Compound; Case; Theory; Remark; Result
orthorhombic (oIII, Pca2_1) Hf0.5Zr0.5O2 with 6.25% of its oxygen sites left vacant without charge compensation; zero pressure, one Hf16Zr16O60 SQS; PBEsol; not checked against measurements; "lattice constant a 5.237 Å; lattice constant b 5.037 Å; lattice constant c 5.011 Å"
amorphous In-Ga-Zn oxide (In:Ga:Zn = 5:1:6); "O atom (bonded to 2 In and 1 Zn; 3.90 Å from the defect) at interstitial H (charge +1; as a hydroxyl; nearest metals Zn at 2.4 Å, Zn at 2.4 Å, In at 2.5 Å, Zn at 2.8 Å and In at 2.9 Å)"; r2SCAN; "such values missed their lab check; a learned potential made the glass"; "quadrupole coupling C_Q of ¹⁷O 4.34 MHz; field-gradient asymmetry η 0.19"